Calculated properties

## wurtzite AlN in P63mc, Be on Al's site next to Zn on Al's site, charge +1, spin 3/2, about Cs symmetry, nucleus: Al with 4 N at 1.87 to 1.92 Å, 3.79 Å from the atom with the most spin, mean of 2 alike
r2SCAN on HSE06 geometries results
remark: a lower, rearranged state exists; a state with opposed spins is lower; the ground state is unsure; the isotropic part lacks core polarization
isotropic ²⁷Al hyperfine coupling a: -8.14 MHz
axial ²⁷Al hyperfine coupling b (A∥ = a + 2b): 0.28 MHz

## theta-aluminum oxide, complex of a magnesium-on-aluminum substitution and a nitrogen-on-oxygen substitution, charge +1, spin 1/2, on the O site with 3 Al at a mean 1.83 Å and the Al site with 6 O at a mean 1.93 Å, about C1 symmetry, nucleus: Al with 5 O at 1.87 to 1.93 Å and 1 N at 2.10 Å, 2.1 Å from the atom with the most spin
r2SCAN on HSE06 geometries results
remark: the isotropic part lacks core polarization
isotropic ²⁷Al hyperfine coupling a: -14.4 MHz
axial ²⁷Al hyperfine coupling b (A∥ = a + 2b): 1.03 MHz